According to DFT-r2SCAN, an O vacancy in amorphous InGaZnO4 (cooled at 3 K/ps) (168-atom sample no. 3) (remark: a learned potential made the glass; not checked against measurements; the RPA puts such levels lower in energy) has a transition level below conduction band (+2/0, between each charge's most stable site) of -0.29 eV.